Calculated properties

DFT (PBE) predicts that MnFePt6 (space group P4/mmm) (-0.8% biaxial strain in the (100) plane) has a computed bandgap energy of 0.00 eV.